First-principles data

dissociation of adsorbed CH$_3$CH$_2$CHC into adsorbed CH$_3$CHCHC and H on the Al/Ni-terminated NiAl(110) surface by harmonic transition-state theory on RPBE//rev-vdW-DF2 => log10 of the forward rate constant in s⁻¹ at 200 °C 1.1, log10 of the forward rate constant in s⁻¹ at 300 °C 3.1, log10 of the forward rate constant in s⁻¹ at 400 °C 4.5, log10 of the reverse rate constant in s⁻¹ at 300 °C, per site at unit coverages 7.3
HfZrO$_4$ [#7], substitutional Si on the Hf site paired with an O vacancy (Si$_{\mathrm{Hf}}$–V$_{\mathrm{O}}$), an ordered alloy, in its lowest form at each charge by DFT-HSE06 (remark: not checked against measurements) => variation in defect formation energy with Fermi level at the top of the valence band, charge state +2, isotropic volume change of -1.5% -68 meV, variation in defect formation energy with Fermi level at the top of the valence band, charge state +2, isotropic volume change of +1.5% 31 meV, change in defect formation energy at -2% biaxial strain in the (001) plane for charge state +2, with the Fermi level at the VBM -220 meV, change in defect formation energy at +2% biaxial strain in the (001) plane for charge state +2, with the Fermi level at the VBM -66 meV, ΔE^f (q = +2, E$_F$ = E$_v$, σ ∥ [100], ε = -1%) 24 meV, ΔE^f (q = +2, E$_F$ = E$_v$, σ ∥ [100], ε = +1%) -51 meV
Hf$_{0.5}$Zr$_{0.5}$O$_2$ (polar orthorhombic Pca2₁) doped with Sc on 6.25% of the cation sublattice and charge-balanced by vacancies on 1.56% of O sites, (001) film at 0% biaxial strain, one quasi-random Hf15Zr15Sc2O63 cell by DFT-r2SCAN (remark: not checked against measurements) => average clamped static dielectric constant 23.3, static relative permittivity ε$_r$ along the film normal at constant strain 25.0, mean optical dielectric constant 4.83, static dielectric tensor component ε$_{11}$ at fixed strain, with 1 along the long axis a 20.3, static relative permittivity ε$_r$ along the b axis at constant strain 24.8, clamped static relative permittivity along the polar axis c 25.0
amorphous oxide of In and Ga in the atomic ratio 1:2, In atom (with a share of the trapped electrons; neighbours O at 2.11, 2.17, 2.19, 2.24 and 2.27 Å; nearest metal In at 2.75 Å; 6.0 Å from the defect) at an O vacancy holding one H (charge -1; as H on metal; the missing O was bonded to 4 Ga; nearest metals Ga at 1.7 Å, Ga at 2.0 Å, Ga at 2.2 Å, Ga at 2.2 Å and Ga at 3.3 Å) by DFT-r2SCAN (remark: not checked against measurements; a learned potential made the glass; it may ionize in a larger cell; metals trap two of the electrons, and in HSE06 such forms are almost never as stable as charge +1; without the cell's charged background, about 0.2 eV higher per unit of positive charge; with the core hole its sign may differ) => ΔE$_B$(In 1s, initial state) with respect to the pristine-film In average -0.54 eV, initial-state indium 1s core-electron binding energy minus that of the same atom without the defect -0.38 eV
an isolated pair of neutral V and Hg atoms, lowest electronic state found, positive if the Hg end is positive by scalar-relativistic r2SCAN => dipole moment function μ(R) at R = 1.3 Å -1.95 D, dipole moment function μ(R) at R = 1.4 Å -2.15 D, dipole moment function μ(R) at R = 1.5 Å -1.80 D, dipole moment function μ(R) at R = 1.6 Å -1.43 D, dipole moment function μ(R) at R = 1.8 Å -0.79 D, dipole moment function μ(R) at R = 2 Å -0.22 D
gas-phase dissociative electron attachment e⁻ + SiF3(OPh) → SiF2(OPh)⁻ + F by ωB97M-V//ωB97X-D3(BJ) (remark: not checked against measurements) => thermochemical threshold E$_{th}$(0 K) 4.48 eV
In on Sn's site in free-standing monolayer SnO by rev-vdW-DF2 (remark: a lower bound, as the guest's own compounds aren't counted; not checked against measurements) => defect formation energy in the neutral charge state, Sn-rich limit, elemental solid In reference 0.95 eV, defect formation energy in the neutral charge state, O-rich limit, elemental solid In reference -1.67 eV
C-type Sc$_2$O$_3$, substitutional Mo on the Sc site (Mo$_{\mathrm{Sc}}$), on the 8a site with 6 O neighbours at a mean 2.12 Å by r2SCAN with HSE06 band edges => maximum stable charge state, q$_{max}$ 3 e, lower limit of the stable charge states -1 e
NiSi2, B step (close-packed, with a triangular microfacet) on the (111) surface, fluorite structure, unreconstructed, terrace ending in a whole Si-Ni-Si layer, one layer high, from the vicinal (331) surface with terraces 7.7 Å wide, lowest-energy edge termination in PBEsol at midway chemical potentials, whose least coordinated atom is Ni with 6 neighbours, stoichiometric, for the Ni atom with 7 neighbours within 2.80 Å by DFT-PBEsol => atomic shift from the bulk-truncated position perpendicular to the vicinal plane (positive toward the vacuum) 0.05 Å, mean signed deviation of bond lengths from their bulk values 0.2 %, centroid of the occupied d-projected DOS with respect to E$_F$ -3.17 eV
orthorhombic Hf$_{0.5}$Zr$_{0.5}$O$_2$ capacitor with TiN(111) electrodes, Ti atom (bonded to 3 O at 2.00 to 2.22 Å and 3 N at 2.06 to 2.07 Å; in the electrode's outer plane that the polarization points towards) in a stack by LAK ΔSCF on r2SCAN geometries (remark: atoms' shifts narrowly missed their lab check; one small model of the interface; the stack's own moments are left out) => XPS binding energy of Ti 2p3/2 with respect to the Fermi level, calibrated to a single experimental line 454.90 eV, Ti 2p core-level shift (CLS) with respect to the mean line inside the electrode -0.08 eV
aqueous cleavage of the Si-O bond of SiF3-OSi(CH3)3 (a cluster model of a silylated oxide or low-k film) by acid hydrolysis with H3O⁺, 3 further explicit waters, etchant at 1 mol/L, associative path by PBE0-D3(BJ)/SMD//B3LYP-D4 (remark: this method missed its lab check) => Gibbs free energy of association of the separated reactants into the reactant complex at 25 °C 39.1 kJ/mol, Gibbs energy change from the separated reactants to the first intermediate (adduct) at 25 °C 57.1 kJ/mol, G$_{rel}$ of the 2nd TS (H transfer, 25 °C, reference: reactants at infinite separation) 75.1 kJ/mol, Gibbs free energy of the second intermediate (adduct) relative to the separated reactants at 25 °C 67.1 kJ/mol, ΔG‡ for H transfer via TS3 measured from the separated reactants at 25 °C 67.3 kJ/mol, G$_{rel}$ of the product complex (25 °C, reference: infinitely separated reactants) 54.3 kJ/mol
(0001) Al$_{0.25}$Ga$_{0.75}$N capped with Al$_2$O$_3$, O atom (bonded to 3 Al at 1.77 to 1.81 Å; 5.4 Å into the amorphous Al2O3 from the interface at the Ga face (0001) of Al0.25Ga0.75N) in a stack by DFT-HSE06 (remark: one small model of the interface; the glass has partly ordered) => ground-state IAO charge of O -0.89 e
splitting off of C from adsorbed CCN, leaving adsorbed CN, on Si-terminated tetragonal MoSi$_2$(112) by optB88-vdW//rev-vdW-DF2 (remark: the same calculation in rev-vdW-DF2 missed its lab check) => transition-state energy relative to the adsorbed reactant 1.73 eV
ZrN [Fm-3m], H trapped at a vacancy of Zr, H next to 1 N by r2SCAN+rVV10 on rescaled r2SCAN geometries (remark: not checked against measurements) => binding energy E$_b$ between the vacancy and the H interstitial (zero-point vibrations omitted, positive if binding is favourable) 0.65 eV, energy released when the vacancy captures an interstitial H atom (positive if exothermic, with r²SCAN zero-point correction) 0.63 eV
Ce-doped rutile TiO$_2$ (1 Ce replacing Ti in 8 formula units), stress-free, space group P1, the ideal rutile cell's axes a ≤ b by DFT (LDA) (remark: the same calculation in PBEsol on the r2SCAN+rVV10 structure missed its lab check) => aa component of the electronic dielectric tensor 6.91, bb component of the electronic dielectric tensor 6.92, ε$_∞$ along c 8.25
SiH3(NMe2) adsorbed on Ru(0001), with a quarter layer of O in hcp hollows (2×2), coverage 0.99 per nm², reacted: split into SiC2H7N (on Ru) and 2 × H (on Ru), 2 Si-H bonds opened by r2SCAN+rVV10 (remark: not checked against measurements; other products may be lower) => ΔE$_{ads}$, reactive, from the gas phase (exothermic < 0) -3.16 eV